Calculated properties

NH₄NaPO₃F·H₂O in No. 7, hole-type charge carriers / r²SCAN + spin-orbit coupling (remark: The holes are so heavy that they may hop rather than move in bands, which the calculation assumes) / Seebeck coefficient at 600 K and a carrier concentration of 1e+18 cm⁻³ 814 μV K⁻¹ / Seebeck coefficient at 600 K and a carrier concentration of 1e+19 cm⁻³ 616 μV K⁻¹ / Seebeck coefficient at 600 K and a carrier concentration of 1e+20 cm⁻³ 417 μV K⁻¹ / Seebeck coefficient at 600 K and a carrier concentration of 1e+21 cm⁻³ 215 μV K⁻¹